Simulation summary

We ran transition-state theory on optB88-vdW//r²SCAN+rVV10 on the reaction HfCl4 → HfCl3* + Cl* at a full inhibitor layer of aniline (bound by aniline → C6H6N* + H*; 1.7 per nm²) on pristine (110) surface of RuO2 (10 Pa gas pressure, 1.18 nm² cell) (remark: not checked against measurements; an unconfirmed saddle; its electronic state is in doubt; r2SCAN+rVV10's magnetism here may be an artefact; the inhibitors move aside, over an unknown barrier; with estimated vibrations) and found that its Arrhenius activation energy Ea with the adsorbed state as initial state, T = 250 °C is 0.04 eV, its lg(k/s⁻¹) for the reaction starting from the adsorbed state, 250 °C is 12.7, its lg(k_rev/s⁻¹), T = 250 °C is 11.1 and its log10 of the forward turnover frequency in s⁻¹ at 250 °C, neglecting the reverse reaction is 4.1.